compound & space group & theory & result \\
\hline
Co4Al3Ge & Pmmm & DFT-r2SCAN & nearest-neighbour Co–Ge distance 2.42 Å; nearest-neighbour Co–Al distance 2.43 Å \\
Na2PbGeCl6 & R3 & r2SCAN+rVV10 shifted to the HSE06 gap & direct absorption edge (α = 1 μm⁻¹) 4.24 eV; computed offset of the absorption onset above the band gap 0.05 eV; direct absorption edge (α = 10 μm⁻¹) 4.46 eV; direct absorption coefficient at 589 nm 0.00 per μm; theoretical maximum power conversion efficiency of a 0.5 μm thick solar cell from direct absorption 0.0 % \\
PtKH₂Cl₈ & P-1 & r2SCAN+rVV10 & cohesive energy with SOC 2.65 eV per atom \\
Cd₂Ba₂P₃ & C2/m & r2SCAN+SOC & spin-splitting energy ΔE (VB) 0.00 meV; valence-band spin-splitting strength α_v 0.00 eV Å; conduction-band spin splitting 0.00 meV; SOC-induced spin-splitting parameter α (conduction band) 0.00 eV Å \\